Computed values

Formula  Space group  Case  Method  Remark  Maximum zone-center phonon frequency (no LO-TO splitting) [cm-1]
MnBa2TeO6  Fm-3m  +1.5% biaxial strain in the (001) plane  DFT-PBEsol  not the ground state; without LO-TO splitting  550
Pd4Ru2Sc3Zr3  I4/mmm  -  DFT-r2SCAN  without LO-TO splitting  262
CoMn  Pm-3m  +2.4% biaxial strain in the (110) plane  DFT-PBEsol  without LO-TO splitting  273
W4SeTe7  Cm  +0.8% uniaxial strain along [001]  r²SCAN+rVV10  without LO-TO splitting  263
Pt3Se8  R-3  -  SevenNet-0 (machine-learned potential)  without LO-TO splitting  176
half-Heusler SnPdZr  -  -  PET-MAD-S 1.6 (machine-learned potential)  without LO-TO splitting  200
In4ZnN4S  R3m  -  DFT-r2SCAN  without LO-TO splitting  598
TiZrAs  I4/mmm  at 15 GPa  MACE-MPA-0 (machine-learned potential)  without LO-TO splitting  352
NiAs-type niobium monosulfide  P63/mmc  -3% biaxial strain in the (10-10) plane  HISS  without LO-TO splitting  425
MnZrCa2O6  Fm-3m  on the lattice of Sr2ZrMnO6  PET-OMat-S (machine-learned potential)  without LO-TO splitting  783
BiTaBaO6  P312  -  r²SCAN+D3(BJ)-ATM  without LO-TO splitting  712
Ta2ZnS6  P42/mnm  -  DFT-PBEsol  without LO-TO splitting  438
Ca2BaBr6  P-31m  +2.4% uniaxial strain along [0001]  DFT (LDA)  without LO-TO splitting  227
Ga3Ni2CoZr3  P-62m  -  PET-OMat-S (machine-learned potential)  without LO-TO splitting  241
W2Ru5Ag  Amm2  -  PET-OMAD-S (machine-learned potential)  without LO-TO splitting  254
Cu3PTe4  P-43m  -  HISS  without LO-TO splitting  327
ZnCuTiMg  F-43m  -  DFT-PBEsol  without LO-TO splitting  293
CuRuHfMg  F-43m  -  BEEF-vdW  without LO-TO splitting  284
Mn2N (dimanganese nitride)  P63/mmc  at 2 GPa  DFT (LDA)  without LO-TO splitting  639
Ge3Ga3Sb3SeS2  P31m  +2% uniaxial strain along [11-20]  HSE06+D3(BJ)  without LO-TO splitting  309
Ir4TiMg3  P4/mmm  -  DFT-PBEsol  without LO-TO splitting  371
FeV3Nb2  R-3m  -1.5% biaxial strain in the (0001) plane  DFT-HSE06  without LO-TO splitting  434
MgAgAs-type PtTiGe  -  +1.6% biaxial strain in the (001) plane  PET-OMat-S (machine-learned potential)  without LO-TO splitting  236
Cu2ZnGeTe4  I-4  -0.5% biaxial strain in the (110) plane  PET-OMat-S (machine-learned potential)  without LO-TO splitting  205